According to HSEsol, In2Ga3AsSb4 [Cm] has a calculated gap between filled and empty levels of 0.076 eV. According to GGA-PBEsol, a P_{O} center (site 5 of 5) in rhombohedral In2Zn2O5 [R3m] (1 out of 20) has a calculated gap between filled and empty levels of 0.000 eV. According to HSE06 hybrid DFT, a Sb_{Te} center (site 4 of 6) in monoclinic HgCd5Mg2Te8 [Cm] (6.25% Sb substitution) has a calculated gap between filled and empty levels of 0.000 eV. According to HSE06 hybrid DFT, In substituting for Sr in Sr2CrTaO6 [I4/m] (1 in 8) (remark: not the ground state) has a calculated gap between filled and empty levels of 1.264 eV, a net spin moment of the cell of 11 μB and a largest spin moment on one atom of 2.806 μB. At the HSE06 hybrid DFT level, triclinic Pd8ON15 [P1] (middle pair) shows a calculated gap between filled and empty levels of 0.000 eV. At the HSE06+D3(BJ) level, W3MoS6Te2 [P3m1] shows a calculated gap between filled and empty levels of 0.041 eV. At the PBE0-1/3 level, trigonal VCsS2O8 [P-3] shows a calculated gap between filled and empty levels of 5.325 eV and a largest spin moment on one atom of 1.692 μB. According to HSE06 hybrid DFT, a Te_{Cl} center in monoclinic CdC4N2H4Cl2 [C2/m] (1 out of 4) has a calculated gap between filled and empty levels of 1.336 eV, a net spin moment of the cell of 1 μB and a largest spin moment on one atom of 0.613 μB. According to r2SCAN0, a C_{N} center (site 1 of 3) in monoclinic N5S5Cl [C2/c] (1 out of 20) has a calculated gap between filled and empty levels of 1.929 eV, a net spin moment of the cell of 1 μB and a largest spin moment on one atom of 0.256 μB. At the DFT-LDA level, a Cd_{In} center in cubic GaInAgLa [F-43m] (12.5% Cd substitution) shows a calculated gap between filled and empty levels of 0.000 eV. At the DD-RSH-CAM level, an Ag_{Ca} center in pyrochlore Ta2Ca2O7 (1 out of 8) shows a calculated gap between filled and empty levels of 3.031 eV, a net spin moment of the cell of 1 μB and a largest spin moment on one atom of 0.494 μB. According to HSE06 hybrid DFT, a substitutional vanadium impurity at the Cu site in stannite SnHgCu2Te4 (1 out of 8) (remark: doubtful: the moment doesn't fit the electron count, so bands are partly filled on this k-mesh) has a calculated gap between filled and empty levels of 0.000 eV, a net spin moment of the cell of 3 μB and a largest spin moment on one atom of 2.591 μB. At the HSE06 hybrid DFT level, an As_{S} center (site 3 of 5) in monoclinic Zn7MgS5Se3 [Cm] (1 out of 10) shows a calculated gap between filled and empty levels of 0.000 eV. According to LC-ωPBE, a Pb_{Ga} center in tetragonal GaInLi2Se4 [I-4] (1 out of 5) has a calculated gap between filled and empty levels of 4.952 eV, a net spin moment of the cell of 1 μB and a largest spin moment on one atom of 0.159 μB. At the HSE06 hybrid DFT level, monoclinic AgFeKF6 [C2] shows a calculated gap between filled and empty levels of 2.975 eV and a largest spin moment on one atom of 4.203 μB. According to AM05, a Fe_{Pd} center in L12 SnPd3 (1 out of 24) (remark: doubtful: the moment doesn't fit the electron count, so bands are partly filled on this k-mesh) has a calculated gap between filled and empty levels of 0.000 eV. At the GGA-PBEsol level, a Sb_{Se} center (4-fold site) in monoclinic Y2CaSe4 [P2/m] (1 out of 16) shows a calculated gap between filled and empty levels of 0.000 eV. At the GGA-PBEsol level, clausthalite (PbSe) shows a calculated gap between filled and empty levels of 0.175 eV and a calculated widest gap near the Fermi level of 0.296 eV. As measured, it has a band gap of 0.26 eV (NaCl type, at L). According to r2SCAN meta-GGA, Zn substituting for Ga (site 4 of 4) in CdGa4Bi4S [Cm] (1 in 12) has a calculated gap between filled and empty levels of 0.000 eV. According to r2SCAN meta-GGA, a neutral Ti vacancy (6-fold site) in HfTi2VO8 [Cm] (36-atom cell) has a calculated gap between filled and empty levels of 1.034 eV. According to PBEsol+D3, a Sn_{Ga} center (site 2 of 3) in tetragonal AlGa2Ag3Se6 [I-4] (1 out of 4) has a calculated gap between filled and empty levels of 0.000 eV. At the r2SCAN meta-GGA level, a neutral N-on-As antisite (site 2 of 3) in Ga8NAs7 [R3] (32-atom cell) shows a calculated gap between filled and empty levels of 0.000 eV. According to r2SCAN meta-GGA, a Na_{Si} center (site 2 of 3) in orthorhombic BaSi2 [Pnma] (1 out of 16) has a calculated gap between filled and empty levels of 0.117 eV. At the HSE06 hybrid DFT level, a neutral Si-on-C antisite in SnSi6C [P1] (32-atom cell) shows a calculated gap between filled and empty levels of 0.000 eV. According to MS1, As substituting for N in In6NP5 [P3m1] (1 in 4) has a calculated gap between filled and empty levels of 0.000 eV. According to r2SCAN0, a F_{O} center (site 5 of 5) in triclinic NaTePO5 [P-1] (1 out of 20) has a calculated gap between filled and empty levels of 2.665 eV, a net spin moment of the cell of 1 μB and a largest spin moment on one atom of 0.191 μB. At the HSE06 hybrid DFT level, a neutral V_{Ge} center (next to 3 Si and 1 Sn) in orthorhombic Sn2Si2CGe3 [Cmm2] (32-atom supercell) shows a calculated gap between filled and empty levels of 0.000 eV. According to HSE06 hybrid DFT, a Zn_{Ga} center (site 3 of 5) in monoclinic Al2Ga5P3Sb4 [Cm] (1 out of 15) has a calculated gap between filled and empty levels of 0.000 eV. At the r2SCAN+rVV10 level, a Zn_{Pd} center in orthorhombic PdZrSi [Pnma] (1 out of 8) shows a calculated gap between filled and empty levels of 0.000 eV. At the r2SCAN+D3(BJ) level, a neutral Sn vacancy (site 1 of 2) in TiSnS4 [P3m1] (36-atom cell) (remark: doubtful: the moment doesn't fit the electron count, so bands are partly filled on this k-mesh) shows a calculated gap between filled and empty levels of 0.000 eV. At the DFT-LDA level, a neutral V_{Ca} center in double perovskite InOsCa2O6 (40-atom supercell) (remark: not the ground state) shows a calculated gap between filled and empty levels of 0.000 eV. At the HSE06 hybrid DFT level, monoclinic In8P2As3Sb3 [Cm] shows a calculated gap between filled and empty levels of 0.090 eV.